Calculated properties

At the r2SCAN + one-dimensional multiphonon theory with HSE06 coupling level, C on the Si site neighboring Al on the Si site in β-N₄Si₃ (net spin moment: 1 μB for charge -2, 0 μB for charge -3) (remark: the pair isn't bound at some charges; the repulsion is overstated; such values missed their lab check badly, and real capture can be far faster) shows an electron capture cross section by direct multiphonon emission at 300 K for the defect in charge state -2 of 7.1e-22 cm².
At the r²SCAN level, an O atom (bonded to 1 In and 2 Ga; to 2 In and 2 Ga without the defect; 2.50 Å from the defect) at an O vacancy (charge +2; the missing O was bonded to 3 In; nearest metals In at 2.0 Å, In at 2.3 Å, In at 2.4 Å, Ga at 3.1 Å and Ga at 3.4 Å) in a-In–Ga–Zn–O with cation ratio In:Ga:Zn = 3:2:1 (remark: not checked against measurements; a learned potential made the glass; without the cell's charged background, about 0.2 eV higher per unit of positive charge; with the core hole its sign may differ) shows an initial-state O 1s core-level shift (CLS) from the mean O binding energy in the defect-free film of 0.07 eV and an O 1s binding energy shift in the initial-state approximation, relative to the same atom without the defect of -0.26 eV.